r2SCAN+SOC run on PtNiSi2 (space group Pmc21), on the lattice of CoNiSi2 finished: DOS near E_F (about ±0.2 eV) = 0.221 states/eV per atom
HSE06 run on HfZnAl₂ (space group I4/mmm, #139) finished: DOS near E_F (about ±0.2 eV) = 0.512 states/eV per atom, mean carrier speed at the Fermi energy = 6.103 10⁵ m/s
HSE12 run on Ca₂Pt₅AuAl₄ (space group Cmmm, #65), +1.5% [001] uniaxial strain (remark: doubtful) finished: DOS near E_F (about ±0.4 eV) = 0.243 states/eV per atom, strain energy = 2.937 meV per atom
LDA run on kesterite Ag₂ZnSiS₄, +1.6% [110] uniaxial strain finished: theoretical electronic band gap = 1.36 eV [observed: unstrained Ag2ZnSiS4 (monoclinic, Pc): band gap = 3.28 eV (direct)]
DD-r2SCANH run on MoSTe (space group Cm, #8), -3% [010] uniaxial strain finished: theoretical E_g^dir = 1.648 eV
PET-OMat-S (machine-learned potential) run on Sc6AlGaN2 (space group Fm-3m) finished: lowest Γ-point phonon frequency excluding acoustic modes (imaginary reported as negative) = 110.5 1/cm
PBEsol run on Zr3PdZn2 (space group P4mm) finished: formation enthalpy = -0.38 eV atom⁻¹
HSE06 run on MgHfAg4 (space group Cmmm), at 1.5 GPa finished: lowest Γ-point phonon frequency excluding acoustic modes (imaginary reported as negative) = 32.74 1/cm
MACE-MPA-0 (machine-learned potential) run on Ta2Mo3IrAl2 (space group P4mm) finished: VRH shear modulus G = 59.42 GPa, polycrystalline Young's modulus (Hill) = 162.0 GPa, elastic stiffness c11 = 259.9 GPa, elastic stiffness c12 = 166.7 GPa, elastic stiffness c13 = 157.1 GPa, elastic stiffness c33 = 300.3 GPa
r2SCAN run on NiAgCu3 (space group Imm2), -1.5% biaxial strain in the (001) plane finished: volume = 12.3 A^3/atom
LDA run on PtPd6Cu (space group Fm-3m) finished: theoretical electronic band gap = 0.00 eV
MN12-SX run on RuPSe (space group P2₁/c, #14), (001)-plane biaxial strain: +2.25%, cell clamped out of plane finished: theoretical E_g^dir = 1.509 eV
r2SCAN run on MoGe₂ (molybdenum digermanide) (space group P6₂22, #180) finished: theoretical electronic band gap = 0.00 eV [observed: MoGe2 (phase not stated): band gap = 0 eV (metallic, no gap)]
PBEsol+U run on Zn₆SnO₈ (space group Fm3̄m, #225) finished: volume = 10.7 A^3/atom
WC run on Cd₃SnS₂Te₂ (space group P3m1, #156), under an applied pressure of 6 GPa finished: volume = 27.2 A^3/atom
r2SCAN+D3(BJ) run on PbMnBr2I2 (space group C2/m) (remark: doubtful) finished: m_e* = 1.34 m0